Computed values

SnKP (R3m) by HSE06+D3 → volume 27.7 Å³ per atom
Ba₂Cs₂Te₃ (I2₁3) by r²SCAN+rVV10 → volume 43.5 Å³ per atom
Li₂NH₃Te (P2₁/c) by vdW-DF3-opt2 → volume 13.8 Å³ per atom
Mg₃Ba₄AsO (I4/mcm) by r²SCAN+rVV10 → volume 34.0 Å³ per atom